Simulation summary

crystal; space group; theory; conduction-band effective mass [m₀]
trigonal Cl6GePmTl; P-31c; r2SCAN+rVV10; 2.30
RbGaTe2; I4/mcm; r2SCAN+rVV10; 0.31
monoclinic CaSe4Sn3; Pm; r2SCAN+rVV10; 0.20
C4H8AgNO4S2; P21/c; r2SCAN+rVV10; 25.00
AlSnAsO6; P-31c; r2SCAN; 0.29
monoclinic LuNiRbS3; P2_1/m; r2SCAN+rVV10; 1.30
monoclinic F6FrIr; C2/m; r2SCAN; 40.00
Ca2LaBiO6; P21/c; r2SCAN; 0.90
monoclinic O5PuTi; C2/m; r2SCAN; 19.00
monoclinic CaLa2O6Pd; P2_1/c; r2SCAN; 2.50
rhombohedral Ca3O6RhSc; R-3c; r2SCAN; 5.70
K2SnAs2; Ibam; r2SCAN+rVV10; 1.10